{"compound": "trigonal lithium calcium orthosilicate", "space_group": "P3₁21", "system": "+1.2% [0001] uniaxial strain", "method": "rigid-ion Morse (force field)", "E_strain [meV/atom]": 0.614, "uniaxial stress (+ tensile, − compressive) [GPa]": 1.503}
{"compound": "trigonal HfSiC₂", "space_group": "P3m1", "system": "+2% [0001] uniaxial strain", "method": "MACE-MPA-0 (machine-learned potential)", "remark": "doubtful: it relaxed to a cell whose proportions differ from the given one's by over 8%", "mean atomic volume [Å³/atom]": 13.1}
{"compound": "trigonal Nb₂WMoS₈", "space_group": "P3m1", "method": "LDA", "remark": "doubtful: it includes the strain energy of another functional's geometry", "E_f [eV/atom]": -1.13}
{"compound": "gallium monophosphide", "method": "GW (G₀W₀@PBE)", "theoretical minimum vertical band gap [eV]": 2.655, "lab value": "smallest direct gap = 2.78 eV (298 K, at zone centre)"}
{"compound": "trigonal Zn₂SSe", "space_group": "P3m1", "system": "+1% [11-20] uniaxial strain", "method": "HSE06@PBE", "theoretical minimum vertical band gap [eV]": 2.353}
{"compound": "C14 YOs₂", "space_group": "P6₃/mmc", "system": "ε_biax = -1.5% in the (0001) plane", "method": "GGA-PBEsol", "N(E) within ~0.4 eV of EF [states/eV per atom]": 0.837, "avg. in-plane stress (+ = tension) [GPa]": -5.576}
{"compound": "Au4NCl", "space_group": "I-4m2", "system": "at 16 GPa", "method": "LDA", "N(E) within ~0.2 eV of EF [states/eV per atom]": 0.204}
{"compound": "tetragonal Pb₂AlTaO₆", "space_group": "P4/mmm", "method": "LDA", "wavenumber of the lowest-lying optical phonon at the Brillouin zone centre (negative if imaginary) [cm⁻¹]": 14.72}
{"compound": "cubic CuGaSi", "space_group": "F-43m", "method": "PET-OMat-S (machine-learned potential)", "wavenumber of the lowest-lying optical phonon at the Brillouin zone centre (negative if imaginary) [cm⁻¹]": 111.8}
{"compound": "orthorhombic NbZrMo₂Si₈", "space_group": "Amm2", "method": "GGA-PBEsol", "N(E) within ~0.4 eV of EF [states/eV per atom]": 0.414}
{"compound": "trigonal Mg₃H₄O₅", "space_group": "P-3m1", "method": "rev-vdW-DF2", "me* [m0]": 0.44}
{"compound": "monoclinic Sn₂Ge₂SeTe₃", "space_group": "Pm", "system": "(001) biaxial strain, ε∥ = +1%, ε⊥ = 0", "method": "PBE0@PBE", "theoretical electronic band gap [eV]": 1.49}